Calculated properties

Calculations on a (111)-oriented film of Mg-Ga compound Mg3Ga (about 12 Å thick, with Al for the outermost Ga) with DFT (PBEsol) (remark: doubtful) yield a density of states within about 0.2 eV of the Fermi level of 0.389 states/eV per atom.
With DFT (r2SCAN), we obtain for neutral P on the Bi site in Ti2PBi (P63/mmc, hexagonal) (32-atom cell) a mean outward shift of the defect site's first shell of neighbours of -0.227 Å and a largest shift of a host atom of 0.227 Å.
Calculations on Nb replacing Zr (next to 1 Al, 12 Ni and 3 Zr) in Zr-Ni-Al compound Zr3Ni8Al (Cm, monoclinic) (1 in 9) with DFT (PBEsol) yield a density of states within about 0.4 eV of the Fermi level of 0.833 states/eV per atom.
Calculations on barium radium telluride (Ba3RaTe4) (Pm-3m, cubic) with PET-MAD-S 1.6 (machine-learned potential) yield a transverse speed of sound in a polycrystal of 1.746 km/s and an elastic Debye temperature of 162.8 K.
With DFT (PBEsol), we obtain for the (10-11) face of zirconium iron germanide (ZrFe6Ge6) (P6/mmm, hexagonal) (3.8 Å film) (remark: not the ground state) a net moment of 0.77 μB/atom.
With r2SCAN+D4+SOC, we obtain for a neutral In vacancy (site 5 of 7) in In7P3AsSb3 (Cm) (42-atom cell, from the pure elements) (remark: doubtful: it includes the strain energy of another functional's geometry) a defect formation energy of 2.14 eV.
With DFT (r2SCAN), we obtain for lithium tantalum oxide (Li7TaO6) (R3, rhombohedral) a computed widest gap near the Fermi level of 5.014 eV and a computed gap between filled and empty levels of 5.014 eV.
With DFT-LDA, we obtain for the (11-20) face of yttrium zirconium boride (YZrB4) (P6/mmm, hexagonal) (9.6 Å film) (remark: doubtful: it includes the strain energy of another functional's geometry) a surface energy of 3.37 J/m2.